DFT results

## gas-phase reaction AgCl(py) → AgCl + pyridine, py: pyridine
PBE0-D3(BJ) results
Ag-N bond length to the leaving ligand in the reactant: 2.133 Å
overall Wiberg-Mayer bond order between the leaving ligand and the rest of the complex: 0.29
k_rel (relaxed force constant) of the bond undergoing dissociation: 122 N/m
total Bader charge of the departing ligand in the reactant complex: 0.15 e
electronic dissociation energy to frozen fragments: 138 kJ/mol

## the gas-phase reaction Ag(acnac) → Ag + acnac, acnac: 4-methylamino-3-penten-2-onato
PBE0-D3(BJ) results
Ag-N bond length to the leaving ligand in the reactant: 2.136 Å
Ag-O bond length to the leaving ligand in the reactant: 2.163 Å
overall Wiberg-Mayer bond order between the leaving ligand and the rest of the complex: 0.60
total Bader charge of the departing ligand in the reactant complex: -0.62 e
electronic dissociation energy to frozen fragments: 267 kJ/mol

## gas-phase reaction Ag(iPr-fmd) → Ag + iPr-fmd, iPr-fmd: N,N'-diisopropylformamidinato
PBE0-D3(BJ) results
Ag-N bond length to the leaving ligand in the reactant: 2.267 Å
overall Wiberg-Mayer bond order between the leaving ligand and the rest of the complex: 0.63
total Bader charge of the departing ligand in the reactant complex: -0.56 e
electronic dissociation energy to frozen fragments: 200 kJ/mol

## gas-phase reaction Ag(NMe2) → Ag + NMe2
PBE0-D3(BJ) results
Ag-N bond length to the leaving ligand in the reactant: 2.063 Å
overall Wiberg-Mayer bond order between the leaving ligand and the rest of the complex: 0.77
k_rel (relaxed force constant) of the bond undergoing dissociation: 167 N/m
total Bader charge of the departing ligand in the reactant complex: -0.38 e
electronic dissociation energy to frozen fragments: 108 kJ/mol